Computed values

MoCrC2 (P4/mmm); revPBE; volume per atom: 10 Å^3/atom
PtPb4C4Sn (P3m1); PET-OMat-S (machine-learned potential); volume per atom: 20 Å^3/atom